optB86b-vdW run on B2 ruthenium monoaluminide (Pm-3m, cubic), Co incorporated on the Ru sublattice (Co_Ru), 1/16 substitution finished: density of states within about 0.4 eV of the Fermi level = 0.768 states/eV per atom
HSE06+D3 run on Sn4HfSSe9 (Cm, monoclinic), nanosheet, 1 ML finished: mean distance to the nearest neighbour = 2.663 Å, height between the outermost atoms = 3.323 Å, lattice constant a = 3.780 Å, lattice constant b = 32.83 Å
SevenNet-l3i5+D3(BJ) (machine-learned potential) run on Sr3CaO4 (Pm-3m), neutral He interstitial, 32-atom cell, from the pure elements finished: formation energy = 0.89 eV
PET-MAD-S 1.6+D3(BJ) (machine-learned potential) run on In2Te2S3 (C2/m, monoclinic) finished: formation energy = -0.41 eV/atom